Compound  Symmetry  Case  Functional  Remark  Result
rhombohedral ZnSnB2O6  R-3  -  DFT-HSE06  -  calculated energy gap 5.14 eV
V2RhIr5  P4/mmm  -  DFT-r2SCAN  -  crystal density 17.59 g/cm^3; formation energy ΔE_cp relative to the most competing phases 14 meV atom⁻¹; energy of cohesion 6.82 eV per atom; electronic density of states at the Fermi level N(E_F) 0.43 per eV per atom
La3Pt4In7  C2/m  (112) surface  RPBE  -  H adsorption energy (RPBE) -0.20 eV; RPBE-calculated adsorption energy E_ads for OH -0.97 eV; difference in adsorption energy (H minus OH) calculated with the RPBE functional 0.77 eV
Sr16LaSc7W8O48  P-1  -  r2SCAN+U  the magnetic order is undecided  highest magnetic moment on any atom 0.44 μB; net magnetization 0.09 T; FM stabilisation energy against the most favourable competing order 0.0 meV per magnetic atom
(0 0 1)-oriented FeB-type PtY surface  -  -  DFT-r2SCAN  -  E_surf 1.30 J m⁻²
trigonal CuTmSe2  P3m1  -  r2SCAN+rVV10  4f moments left out  net spin moment 0.00 μ_B/atom
CuMgF5  C2/c  -  DFT-r2SCAN  -  net spin moment 0.00 μ_B/atom
(0 0 1)-oriented θ-Al13Fe4 surface  C2/m  -  RPBE  -  O adsorption energy (RPBE) -1.97 eV; RPBE-calculated adsorption energy E_ads for CO -1.94 eV; difference in adsorption energy (O minus CO) calculated with the RPBE functional -0.04 eV